Within band alignment (HSE06, as a correction to r2SCAN+rVV10), a (0001)-oriented corundum-type diindium trisulfide surface (atoms: as cut, against: CdTe) is found to have a HSE06 CBO vs. CdTe of 0.56 eV, a HSE06 hole injection barrier from CdTe of -0.66 eV and a barrier height min(Φe, Φh) from CdTe at the HSE06 level of -0.66 eV.